compound, case, method, remark, result
"Si(100)-p(2×2) (clean, buckled dimers)", "band of the symmetric C-H stretch of CH3 bonded to C (4 modes per cell) at the reacting site after the step Hf(NEtMe)4 → Hf(NEtMe)3* + NEtMe*, 1.2 nm² cell", PBEsol, "not checked against measurements; the product may have lower forms; rough, from few k-points", total in-plane IR intensity per cell (both components added) 71 km/mol
"Ge(100)-(2×1), with one OH and one H on each dimer, and every OH on the same side of the row", "band of the antisymmetric C-H stretch of CH3 bonded to N (the 2nd highest in wavenumber of 3 such; one mode per cell) at the reacting site after the step O-H* + Hf(NEtMe)4 → O-Hf(NEtMe)3* + HNEtMe, 1.3 nm² cell", PBEsol, not checked against measurements; the product may have lower forms, IR intensity per cell with the field normal to the surface 22 km/mol
amorphous SiO₂ slab bearing 4.1 OH per square nanometer of surface, "band of the Si-O stretch of OH bonded to Si (mixed with the motion of the slab's own bonds; the lower in wavenumber of 2 such; one mode per cell) at the reacting site before the step O-H* + SiMe3Cl → O-SiMe2Cl* + CH4, 1.5 nm² cell", PBEsol, "not checked against measurements; one small patch, and a learned potential made the glass; less sure, as it couples to atoms that were held; rough, from few k-points", total in-plane IR intensity per cell (both components added) 77 km/mol
β-Si₃N₄(0001) with surface densities of 6.0 nm⁻² for NH₂ and 6.0 nm⁻² for NH, "band of the Si-N stretch of NH2 bonded to Si (mixed with the motion of the slab's own bonds; one mode per cell) at the reacting site before the step N-H* + SiH2I2 → N-SiH2I* + HI, 1.5 nm² cell", PBEsol, not checked against measurements, IR intensity per cell with the field normal to the surface 13 km/mol